First-principles data

- As2 Co2 Sr1 in I4/mmm: RPA@PBEsol (remark: doubtful: it includes the strain energy of another functional's geometry) E$_{f}$ -0.59 eV/atom
- KAgH3 in I4/mmm: DFT (PBEsol) E$_{f}$ -0.05 eV/atom
- RuPdNi2Si2 in P4mm: r2SCAN meta-GGA E$_{f}$ -0.55 eV/atom
- AlB3P2As2 in P3m1: r2SCAN meta-GGA E$_{f}$ -0.14 eV/atom
- In2 Mg6 Ru1 in P$\bar{6}$2m: r2SCAN meta-GGA E$_{f}$ -0.09 eV/atom
- Ag1 Au1 In2 in Amm2: r2SCAN meta-GGA E$_{f}$ -0.14 eV/atom
- BaPtCuGe2 in I-4m2: PET-OMAD-S (machine-learned potential) E$_{f}$ -0.53 eV/atom
- BaNa2HfSe3S in Cm: BEEF-vdW E$_{f}$ -1.50 eV/atom
- Ti1 Zn1 Zr4 in P4/mmm: r2SCAN meta-GGA E$_{f}$ -0.05 eV/atom
- CaLaIr2 in Fm-3m: SevenNet-0 (machine-learned potential) E$_{f}$ -0.39 eV/atom
- B1 N3 Sc2 in C2/m: PET-OMAD-S (machine-learned potential) E$_{f}$ -1.15 eV/atom
- Hf1 Pt1 S6 Sn1 in P3m1: DFT-LDA (remark: doubtful: it includes the strain energy of another functional's geometry) E$_{f}$ -0.91 eV/atom
- Al2 B1 Ga1 N4 in R3m: optB86b-vdW (remark: doubtful: it includes the strain energy of another functional's geometry) E$_{f}$ -1.05 eV/atom
- Ge1 Ru2 Sn1 in P4/mmm: DFT-LDA E$_{f}$ -0.10 eV/atom
- S1 Se2 Sn1 Te1 Zn3 in Cm: HSE06 hybrid DFT E$_{f}$ -0.60 eV/atom
- Al2 As1 In2 P3 in Pmm2: DFT (PBEsol) E$_{f}$ -0.35 eV/atom